## breakup of surface-bound Rh(PF3) into surface-bound Rh and PF3 fragments on (111)-oriented rhodium predosed with phosphorus to a surface density of 6.0 atoms/nm², in-plane cell area 1.01 nm²
harmonic transition-state theory on r2SCAN+rVV10//rev-vdW-DF2 results
remark: the same calculation in rev-vdW-DF2 missed its lab check on clean surfaces' barriers; the barrier may be too high, as the path starts above the reactants' lowest state; the slab's lower magnetic state isn't used
log10 k_fwd (s⁻¹) at 200 °C: 4.5
log10 k_fwd (s⁻¹) at 300 °C: 5.8
log10 k_fwd (s⁻¹) at 400 °C: 6.8